First-principles data

cubic perovskite PbSnO3
functional: PET-MAD-S 1.6 (machine-learned potential)
bulk modulus: 166 GPa

HgZnSe2 (P3m1, no. 156), +0.8% (0001) biaxial strain
functional: r2SCAN meta-GGA
volume: 26.3 Å^3/atom

HfZr2N3 (P-3m1)
functional: PET-OMat-S (machine-learned potential)
volume: 12.0 Å^3/atom

HfTe2 (P63/mmc, no. 194)
functional: r²SCAN+D3(BJ)
bulk modulus: 31 GPa

Sr2LaTaO6 (Pmm2, no. 25)
functional: DFT (PBEsol)
volume: 17.1 Å^3/atom

MgZn3O4 (P3m1, no. 156), -1.2% (11-20) biaxial strain
functional: DFT (PBEsol)
total energy per atom referenced to zero strain: 1.824 meV atom⁻¹
mean in-plane stress (negative in compression): -2.037 GPa

MgGeN2 (R3m, no. 160)
functional: DFT (PBEsol)
elastic stiffness coefficient c33: 304.7 GPa
elastic stiffness coefficient c44: 52.26 GPa
polycrystalline Poisson's ratio ν (Hill average): 0.285
polycrystalline longitudinal elastic wave velocity vl: 7.330 km/s
speed of sound (shear waves, polycrystal): 4.021 km/s
Debye temperature from elastic constants: 583.5 K

In4SeS3 (P-3m1, no. 164), -1% (0001) biaxial strain
functional: r²SCAN+D3(BJ)
strain along the (0001) plane normal: 0.689 %